Relaxed structures from a DFT study of Ni substituting for Al at the Σ5 (310)[001] symmetric tilt grain boundary in θ-CuAl2

They can include metastable forms and reference structures, such as a clean host or a free molecule. Learned potentials proposed many of the starting structures, and made any amorphous part.

A slab (Al111Cu56Ni), relaxed in r2SCAN with the first 28 atoms held:
168
Lattice="9.5995 0 0 -2.3999 9.4891 0 0 0 38.23" pbc="T T F"
Cu -1.171 4.779 16.171
Cu 1.175 4.779 16.171
Cu 3.628 4.779 16.171
Cu 5.974 4.779 16.171
Al 2.402 2.585 16.505
Al 7.201 2.585 16.505
Al 0.002 8.845 16.641
Al 4.801 8.845 16.641
Al 0.002 6.408 18.136
Al 4.801 6.408 18.136
Cu 1.198 1.093 18.152
Cu 3.605 1.093 18.152
Cu 5.998 1.093 18.152
Cu 8.405 1.093 18.152
Al 0.002 3.423 18.158
Al 4.801 3.423 18.158
Al 2.402 5.254 18.166
Al 7.201 5.254 18.166
Al 2.402 8.339 18.163
Al 7.201 8.339 18.163
Al 0.002 8.835 19.67
Al 4.801 8.835 19.67
Al 2.402 2.576 19.808
Al 7.201 2.576 19.808
Cu -1.171 4.767 20.154
Cu 1.176 4.767 20.154
Cu 3.628 4.767 20.154
Cu 5.975 4.767 20.154
Al 2.413 0.143 6.518
Al 7.212 0.142 6.518
Al 0.013 6.917 6.59
Al 4.812 6.917 6.591
Cu -1.176 4.749 6.791
Cu 1.204 4.749 6.789
Cu 3.623 4.749 6.792
Cu 6.004 4.749 6.789
Al 2.414 8.763 7.139
Al 7.214 8.763 7.14
Al 0.012 2.617 7.182
Al 4.811 2.617 7.183
Al 2.41 3.215 8.348
Al 7.21 3.215 8.347
Al 2.414 6.343 8.287
Al 7.215 6.342 8.287
Cu 1.215 0.979 8.628
Cu 3.606 0.979 8.628
Cu 6.015 0.98 8.628
Cu 8.406 0.979 8.627
Al 0.018 5.066 9.021
Al 4.818 5.065 9.022
Al 0.012 8.248 8.977
Al 4.812 8.249 8.977
Al 0.006 2.604 10.166
Al 4.805 2.604 10.167
Al 2.412 8.93 10.276
Al 7.211 8.93 10.276
Cu -1.189 6.697 10.547
Cu 1.218 6.698 10.548
Cu 3.611 6.697 10.547
Cu 6.018 6.698 10.548
Al 2.412 4.451 10.759
Al 7.212 4.451 10.758
Al 2.407 1.226 10.88
Al 7.207 1.226 10.88
Al 0.008 5.128 12.144
Al 4.808 5.128 12.143
Al 0.009 8.323 12.115
Al 4.809 8.324 12.114
Cu 1.206 2.886 12.4
Cu 3.603 2.886 12.403
Cu 6.006 2.886 12.399
Cu 8.403 2.886 12.403
Al 0.004 0.638 12.688
Al 4.804 0.638 12.688
Al 2.412 6.975 12.778
Al 7.212 6.975 12.778
Al 2.4 4.54 13.942
Al 7.2 4.54 13.943
Al 2.404 1.35 14.064
Al 7.203 1.351 14.064
Cu -1.193 8.602 14.369
Cu 1.201 8.6 14.367
Cu 3.606 8.602 14.369
Cu 6.001 8.6 14.368
Al 0.002 6.339 14.541
Al 4.803 6.339 14.541
Al 0.004 3.156 14.627
Al 4.803 3.156 14.627
Al -0.001 0.771 15.909
Al 4.799 0.771 15.908
Al 2.402 6.984 15.892
Al 7.201 6.984 15.892
Al 0 0.751 20.408
Al 4.803 0.753 20.406
Al 2.404 6.971 20.435
Al 7.201 6.972 20.433
Al 0.006 3.141 21.682
Al 4.806 3.141 21.681
Al 0.003 6.323 21.79
Al 4.802 6.321 21.791
Cu -1.192 8.581 21.951
Cu 1.202 8.583 21.95
Cu 3.608 8.585 21.954
Cu 5.999 8.581 21.961
Al 2.403 1.33 22.242
Al 7.205 1.332 22.239
Al 2.402 4.532 22.382
Al 7.201 4.53 22.384
Al 0.007 0.619 23.622
Al 4.806 0.62 23.622
Al 2.415 6.957 23.554
Al 7.207 6.951 23.563
Cu 1.207 2.862 23.9
Cu 3.606 2.865 23.895
Cu 6.009 2.859 23.899
Cu 8.402 2.859 23.899
Al 0.002 5.106 24.18
Al 4.81 5.113 24.181
Al 0.006 8.293 24.204
Al 4.807 8.309 24.221
Al 2.411 1.216 25.421
Al 7.209 1.229 25.461
Al 2.41 4.433 25.535
Al 7.207 4.429 25.541
Cu -1.187 6.679 25.812
Cu 1.21 6.682 25.791
Cu 3.612 6.684 25.802
Cu 6.01 6.681 25.814
Al 0.011 2.605 26.137
Al 4.805 2.61 26.134
Al 2.424 8.92 26.053
Al 7.194 8.916 26.051
Al 0.011 5.028 27.336
Al 4.812 5.032 27.336
Al 0.026 8.223 27.459
Al 4.802 8.231 27.472
Cu 1.212 0.955 27.639
Cu 3.612 0.967 27.638
Cu 6.019 1 27.707
Cu 8.4 0.988 27.707
Al 2.406 3.205 27.941
Al 7.207 3.231 27.955
Al 2.41 6.404 28.028
Al 7.206 6.359 28.046
Al 0.051 2.526 29.248
Al 2.429 8.843 29.192
Al 7.206 8.829 29.177
Al 4.759 2.533 29.256
Cu 1.212 4.782 29.53
Cu 3.605 4.793 29.534
Cu -1.185 4.735 29.606
Cu 5.991 4.746 29.608
Al 2.421 0.572 29.885
Al 0.029 6.955 29.865
Al 4.784 7.006 29.895
Al 7.206 0.794 30.032
Ni 2.4 2.833 30.628
Al 7.194 6.43 30.979
Al 2.423 6.298 31.128
Al 7.195 3.235 31.257
Cu -1.179 8.485 31.415
Cu 1.229 8.451 31.425
Cu 3.588 8.578 31.413
Cu 6.037 8.61 31.396
Al 0.267 3.867 31.635
Al 4.529 3.868 31.645
Al 0.265 1.214 31.659
Al 4.575 1.201 31.661

A slab (Al111Cu56Ni), relaxed in r2SCAN with the first 28 atoms held:
168
Lattice="9.5995 0 0 -2.3999 9.4891 0 0 0 38.23" pbc="T T F"
Cu -1.171 4.779 16.171
Cu 1.175 4.779 16.171
Cu 3.628 4.779 16.171
Cu 5.974 4.779 16.171
Al 2.402 2.585 16.505
Al 7.201 2.585 16.505
Al 0.002 8.845 16.641
Al 4.801 8.845 16.641
Al 0.002 6.408 18.136
Al 4.801 6.408 18.136
Cu 1.198 1.093 18.152
Cu 3.605 1.093 18.152
Cu 5.998 1.093 18.152
Cu 8.405 1.093 18.152
Al 0.002 3.423 18.158
Al 4.801 3.423 18.158
Al 2.402 5.254 18.166
Al 7.201 5.254 18.166
Al 2.402 8.339 18.163
Al 7.201 8.339 18.163
Al 0.002 8.835 19.67
Al 4.801 8.835 19.67
Al 2.402 2.576 19.808
Al 7.201 2.576 19.808
Cu -1.171 4.767 20.154
Cu 1.176 4.767 20.154
Cu 3.628 4.767 20.154
Cu 5.975 4.767 20.154
Al 2.414 0.14 6.521
Al 7.214 0.143 6.519
Al 0.012 6.916 6.594
Al 4.813 6.917 6.591
Cu -1.175 4.748 6.794
Cu 1.205 4.749 6.792
Cu 3.625 4.749 6.794
Cu 6.005 4.75 6.792
Al 2.416 8.763 7.141
Al 7.214 8.762 7.142
Al 0.013 2.616 7.183
Al 4.813 2.618 7.187
Al 2.411 3.213 8.349
Al 7.212 3.214 8.349
Al 2.416 6.343 8.288
Al 7.216 6.342 8.288
Cu 1.216 0.979 8.629
Cu 3.607 0.978 8.629
Cu 6.016 0.979 8.63
Cu 8.406 0.978 8.629
Al 0.019 5.064 9.024
Al 4.819 5.064 9.024
Al 0.013 8.248 8.979
Al 4.812 8.248 8.977
Al 0.005 2.602 10.168
Al 4.805 2.603 10.168
Al 2.413 8.93 10.278
Al 7.212 8.93 10.277
Cu -1.188 6.697 10.547
Cu 1.219 6.697 10.549
Cu 3.612 6.697 10.547
Cu 6.018 6.698 10.549
Al 2.413 4.45 10.761
Al 7.212 4.451 10.76
Al 2.408 1.224 10.881
Al 7.208 1.224 10.882
Al 0.008 5.126 12.143
Al 4.808 5.127 12.143
Al 0.009 8.323 12.116
Al 4.809 8.324 12.117
Cu 1.206 2.884 12.4
Cu 3.603 2.884 12.404
Cu 6.006 2.885 12.401
Cu 8.402 2.885 12.405
Al 0.004 0.636 12.689
Al 4.805 0.636 12.691
Al 2.413 6.973 12.779
Al 7.213 6.975 12.778
Al 2.399 4.539 13.943
Al 7.2 4.541 13.942
Al 2.402 1.349 14.066
Al 7.204 1.349 14.065
Cu -1.193 8.601 14.369
Cu 1.202 8.599 14.371
Cu 3.607 8.602 14.37
Cu 6.001 8.6 14.369
Al 0.003 6.338 14.539
Al 4.801 6.339 14.539
Al 0.003 3.156 14.627
Al 4.802 3.156 14.627
Al 0.001 0.77 15.908
Al 4.8 0.771 15.908
Al 2.404 6.984 15.894
Al 7.201 6.984 15.892
Al 0.002 0.748 20.402
Al 4.804 0.75 20.41
Al 2.404 6.975 20.434
Al 7.2 6.974 20.432
Al 0.009 3.133 21.669
Al 4.806 3.142 21.685
Al 0.003 6.325 21.785
Al 4.804 6.324 21.785
Cu -1.192 8.586 21.953
Cu 1.2 8.582 21.958
Cu 3.608 8.583 21.963
Cu 6.002 8.583 21.955
Al 2.408 1.327 22.249
Al 7.2 1.328 22.24
Al 2.406 4.532 22.379
Al 7.199 4.529 22.381
Al 0.01 0.618 23.63
Al 4.803 0.616 23.633
Al 2.414 6.951 23.562
Al 7.209 6.958 23.554
Cu 1.205 2.861 23.88
Cu 3.604 2.865 23.904
Cu 6.009 2.856 23.909
Cu 8.408 2.859 23.876
Al 0.009 5.109 24.175
Al 4.802 5.118 24.168
Al 0.011 8.303 24.215
Al 4.805 8.295 24.216
Al 2.41 1.223 25.434
Al 7.235 1.213 25.437
Al 2.39 4.432 25.514
Al 7.217 4.455 25.488
Cu -1.189 6.694 25.794
Cu 1.209 6.675 25.794
Cu 3.615 6.669 25.825
Cu 6.011 6.683 25.806
Al 0.027 2.595 26.113
Al 4.822 2.596 26.114
Al 2.435 8.906 26.052
Al 7.242 8.928 26.067
Al -0.04 5.02 27.321
Al 4.787 5.043 27.356
Al 0.026 8.229 27.427
Al 4.873 8.208 27.473
Cu 1.264 0.999 27.73
Cu 3.618 0.955 27.663
Cu 6.046 0.956 27.702
Cu 8.454 0.976 27.663
Al 7.239 3.233 27.841
Al 2.302 3.251 27.916
Al 2.353 6.272 28.028
Al 7.179 6.378 28.046
Al 4.768 2.72 28.903
Al 2.453 8.687 29.077
Al -2.214 8.821 29.203
Al -0.027 2.52 29.302
Cu 8.306 4.708 29.525
Cu 3.514 4.708 29.648
Cu 5.929 4.749 29.637
Cu 1.086 4.752 29.608
Al -0.017 6.982 29.825
Al 7.372 0.396 29.853
Al 4.86 6.91 29.915
Al 2.631 0.977 30.152
Ni 5.195 1.077 30.508
Al 6.981 2.816 30.913
Al 2.364 6.392 31.032
Al 7.29 6.316 31.142
Cu 1.312 8.586 31.287
Cu 3.687 8.428 31.388
Cu 6.143 8.455 31.443
Cu -1.085 8.575 31.399
Al 4.447 3.132 31.531
Al 1.945 3.354 31.457
Al 0.038 1.201 31.697
Al -0.478 4.083 31.807
